Calculated properties

Task: estimate the PBEsol on r²SCAN+rVV10 geometries result for the N-site O impurity paired with one Al vacancy at the (21$\bar{3}$0) wall between 180° domains in wurtzite AlN (IDB* wall with one kink per 2.5 unit cells, moving by kink propagation, q = -2, defect sites (0.333, 0.667, 0) and (0.333, 0.667, -0.5) in the non-polar parent cell, wall area per defect 82 Å²) (remark: not checked against measurements; the defect partly reverses its neighbours; uncorrected for its images' field, which can attract the wall).
Answer: binding energy to the wall (positive if they attract) 0.292 eV and size of its energy difference between the two domains 0.819 eV

Task: estimate the PBEsol on r²SCAN+rVV10 geometries result for As_N substitutional defect at the 180° DW on (10$\bar{1}$0) in wz-AlN (zigzag inversion domain boundary (IDB*), charge state q = 0, one defect per 93 Å² of wall) (remark: not checked against measurements).
Answer: binding energy to the wall (positive if they attract) 0.034 eV and size of its energy difference between the two domains 0.000 eV

Task: estimate the r²SCAN+rVV10 result for a vacancy of Ga at the 180° domain wall on (21-30) in wurtzite GaN (an IDB* with a kink every 2½ cells, whose step moves those kinks, charge -3, one defect per 87 Å² of wall) (remark: not checked against measurements; uncorrected for its images' field, which can attract the wall).
Answer: binding energy to the wall (positive if they attract) 0.607 eV and size of its energy difference between the two domains 0.000 eV

Task: estimate the PBEsol on r²SCAN+rVV10 geometries result for paired Y_Al and O_N substituents at the 180° DW on (10$\bar{1}$0) in wz-AlN (m-plane IDB*, defect in the +1 charge state at (0.333, 0.667, 0) + (0.333, 0.667, -0.5), nonpolar parent setting, areal density 1/(93 Å²)) (remark: not checked against measurements; uncorrected for its images' field, which can attract the wall).
Answer: binding energy to the wall (positive if they attract) 0.013 eV and size of its energy difference between the two domains 0.374 eV

Task: estimate the HSE06 on r²SCAN+rVV10 geometries result for F_O at the 180° domain wall on (100) in polar orthorhombic HfO$_{2}$ (space group Pca2_1) (with the tetragonal pattern reversed and the polar layers in register, charge +1, defect at (0.25, 0.75, 0.25) of the non-polar parent's cell, 3-fold O site, one defect per 51 Å² of wall) (remark: not checked against measurements; the wall slides freely from some places; uncorrected for its images' field, which can attract the wall).
Answer: binding energy to the wall (positive if they attract) 0.324 eV

Q: What does LDA on r²SCAN+rVV10 geometries give for Sr_Hf at the 180° domain wall on (100) in polar orthorhombic HfO$_{2}$ (space group Pca2_1) (wall without tetragonal-mode reversal or polar-layer shift, one q = -2 defect per 51 Å² of wall, located at (0, 0, 0) in the non-polar parent cell) (remark: not checked against measurements; the fixed cell favours places midway through a step; uncorrected for its images' field, which can attract the wall)?
A: The binding energy to the wall (positive if they attract) is 0.158 eV.

Q: What does r²SCAN+rVV10 give for a vacancy of O at the 180° domain wall on (11-20) in R3c LiNbO3 (for the Y wall, with a charge-+2 defect at (0.625, 0.875, 0.25) in rhombohedral coordinates of the non-polar parent and a wall defect density of 1 per 82 Å²) (remark: not checked against measurements; uncorrected for its images' field, which can attract the wall)?
A: The binding energy to the wall (positive if they attract) is 0.204 eV and the size of its energy difference between the two domains is 0.020 eV.

Task: estimate the PBEsol on r²SCAN+rVV10 geometries result for In_Hf at the 180° domain wall on (010) in polar orthorhombic Hf$_{0.5}$Zr$_{0.5}$O$_{2}$ (space group Pca2_1) (cations ordered in alternating (001) layers, Pbca-type wall reversing the tetragonal pattern but keeping polar-layer registry, q = -1 defect on the (0, 0, 0) site of the paraelectric parent cell, one per 53 Å² of wall) (remark: not checked against measurements; uncorrected for its images' field, which can attract the wall).
Answer: binding energy to the wall (positive if they attract) 0.030 eV and size of its energy difference between the two domains 0.000 eV